First-principles data

| Compound | Symmetry | Case | Theory | Remark | Result |
|---|---|---|---|---|---|
| monoclinic Ga2O3 | - | F_O-Zn_Ga complex, charge +1, spin 1/2, on the Ga site with 4 O at a mean 1.84 Å and the O site with 3 Ga at a mean 1.91 Å, about C1 symmetry, nucleus: Zn with 3 O at 1.86 to 1.96 Å and 1 F at 2.02 Å, part of the defect, 1.96 Å from the atom with the most spin | PBEsol on HSE06 geometries | - | integrated spin magnetization in the atom's Voronoi volume 0.010 electrons |
| a-Ga-Zn-O (cation ratio Ga:Zn = 1:5) | - | O atom (bonded to 4 Zn; 3.10 Å from the defect) at interstitial H (charge -1; as a hydroxyl; nearest metals Zn at 2.2 Å, Zn at 2.3 Å, Zn at 2.3 Å, Zn at 2.4 Å and Zn at 2.5 Å) | HSE06 on r2SCAN geometries | such values missed their lab check; a learned potential made the glass; it may ionize in a larger cell; metals trap two of the electrons, and in HSE06 such forms are almost never as stable as charge +1 | ¹⁷O quadrupole coupling constant (C_Q) -1.35 MHz |
| first intermediate in the aqueous oxidation of the Si-Ge bond of Si(OH)-Ge at a corner of a ten-atom cage cut from silicon and capped with H, as on a (111) face, with Si elsewhere (a cluster model of SiGe) by H2O2 | - | 3 further explicit waters, etchant at 1 mol/L, multistep oxidation; at this point: adduct | ωB97M-V/SMD//B3LYP-D4 | - | Wiberg bond index of the Si–Ge bond to the leaving group 0.69; intrinsic atomic orbital partial charge on the central silicon atom 0.77 e; q_IAO(leaving Ge) -0.14 e |
| monoclinic ZrO2 | P21/c | Co on Zr's site, charge -2, spin 3/2, about C1 symmetry, nucleus: O with 3 Zr at 2.10 to 2.22 Å and 1 Co at 2.25 Å, 2.25 Å from the atom with the most spin | DFT-HSE06 | - | local p-channel spin population (PAW-sphere projection) 0.023 electrons |
| Al2SbAs | P-4m2 | B on Al's site, an ordered alloy | DD-RSH-CAM | - | only stable charge state 0.00 e |
| intermediate of the gas-phase reaction Ru(C2H5)Cp(CO)2 + C6H5OH → Ru(OC6H5)Cp(CO)2 + C2H6 | - | singlet, whose only reacting bonds are the old Ru-C and the new H-C, off the path; second reactant: a molecular model of a phenolic hydroxyl; surface modeled: an oxidised carbon mask, or a resist | ωB97X-D3(BJ) | - | ΔS(298 K, 1 bar) relative to separated reactants -177.9 J/(mol K); r_Ru–H (extra reactant–reactant bond) 1.84 angstrom; Ru-H Mayer bond order (extra bond between the reactants) 0.23; Σq_Hirshfeld (atoms of reactant 1) 0.65 e |
| gas-phase formation of SnF4 and HCl from SnClF3 and HF by protonolysis | - | - | ωB97X-D3(BJ) | - | length of the new tin–fluorine bond in the first reaction product 1.88 angstrom; Mayer bond order (MBO) of the newly formed Sn–F bond in the first product 0.91; q_Hirshfeld(Sn) in product 1 0.98 e; distance between the newly bonded H and Cl atoms in the second product 1.28 angstrom; Mayer bond index for the H-Cl bond formed in the second product 0.99 |
| Ag_6 cluster on W(110) with a 1/2 ML (2×1) O overlayer in threefold hollows | - | not reacted with the substrate | r2SCAN+rVV10 | this method missed its lab check; a larger cell may hold a lower, longer shape; the flat form isn't level | flat-lying to heaped or upright conversion energy 0.00 eV |
| Re_5 cluster on the bare CoSi2(111) surface, Si-Co-Si trilayer termination | - | lowest total energy among the structures sampled, no cluster-surface reaction | r2SCAN+rVV10 | this method missed its lab check; a much lower form counts as reacted only by a slightly stretched bond; rests on an intact structure that is metastable against reacting with the surface; the program warned about an electronic state; the flat form isn't level | E_(N−1) + E1 − EN (adsorbed clusters and isolated adatom) -1.21 eV |
| monoclinic HfO2 | P21/c | Ti_Hf-V_O complex, O site type: 3 × Hf at mean 2.08 Å, spin polarization 0 μB at q = +2 and 1 μB at q = +1 | DD-r2SCAN | such values missed their lab check | vertical emission energy for recombination of a conduction band electron with the defect in charge state +2 2.09 eV; vertical photoionization energy for electron emission from charge state +1 4.26 eV |
| amorphous Ga-Zn oxide (Ga:Zn = 2:1) | - | nearest metal to an H on metal at interstitial H (charge -1) | LAK ΔSCF on r2SCAN geometries | not checked against measurements; a learned potential made the glass; without the cell's charged background, about 0.2 eV higher per unit of positive charge; some sites include a lasting rearrangement of the glass; most sites probably have a lower form | ΔEB(Ga 2p) relative to the Ga average in the defect-free film (mean of 24 sites where the atom is Ga) -0.26 eV; Ga 2p CLS (min. of 24 Ga sites, site BE minus average Ga BE in the defect-free film) -0.98 eV; Ga 2p chemical shift with respect to the average Ga 2p binding energy in the defect-free film, highest of 24 sites where that atom is gallium 0.27 eV; average Ga 2p BE shift for the 15 sites with 3 O and 1 H nearest neighbors (vs. the Ga mean in the defect-free film) -0.13 eV; average Ga 2p BE shift for the 8 sites with 4 O and 1 H nearest neighbors (vs. the Ga mean in the defect-free film) -0.41 eV; ΔEB(Zn 2p) relative to the Zn average in the defect-free film (mean of 8 sites where the atom is Zn) 0.09 eV |
| Ta diffusion along the Σ5 twist grain boundary on the (001) plane of fcc Rh | - | - | DFT-r2SCAN | this method missed its lab check | Ta_Rh–V_Rh pair migration barrier along [310] 0.72 eV; Ta_Rh–V_Rh pair migration barrier along [-130] 0.72 eV |
| amorphous InGaZnO4 slab bearing 6.9 OH per square nanometer of surface | - | gain peak (mostly the bend of OH bonded to Ga and In) in the infrared difference spectrum (after less before, reacting groups only, field normal to the surface, 20 cm-1 line width) of the step O-MoO2Cl* + H2O → O-MoO2(OH)* + HCl (earlier: MoO2Cl2 binds at O-H and loses Cl as HCl), cell covering 1.2 square nanometres | r2SCAN+rVV10 | not checked against measurements; one small patch, and a learned potential made the glass; the product may have lower forms | gain in integrated IR intensity per cell, taken as that of one line of matching height 1.2 km/mol |
| Au | Fm-3m | Sn on Au's site at the coherent twin boundary on (111) | r2SCAN (VASP) | this method missed its lab check | change in fault energy per 1% of sites, estimated for a dilute random solid solution -1.5 mJ/m² |
| cubic Y2O3 | - | F_O-Si_Y complex, global-minimum configuration found for each charge state | DFT-r2SCAN | not checked against measurements | (0/1-) acceptor level above the valence band 4.23 eV; pressure dependence of the (0/-1) level above EV, d(ET − EV)/dP 51 meV/GPa; pressure coefficient of the (0/-1) transition level relative to the conduction band, as depth below the CBM -24 meV/GPa |
| initially bare cubic TaN(100), after replacing 10.4 N per nm² by 2 O each | - | removal of one surface atom as TaO2(g), 0.77 nm² cell | r2SCAN+rVV10 | not checked against measurements; a rebuilt layer, which a real surface needn't reach; an upper bound; r2SCAN+rVV10's magnetism here may be an artefact; the slab may be too thin; the starting surface has a lower form | removal energy at the easiest site found, with any ligands taken from the surface 7.15 eV |